Computed values

With GGA-PBEsol, we obtain for a (110)-oriented surface of Ru2ZnSi (space group P4/mmm) (6.2 Å thick film) an electronic DOS in a window of about ±0.2 eV centered on the Fermi energy of 1.051 states/eV per atom.
With GGA-PBEsol, we obtain for MoSi2-type Ti2Zn (space group I4/mmm) an electronic DOS in a window of about ±0.4 eV centered on the Fermi energy of 0.929 states/eV per atom.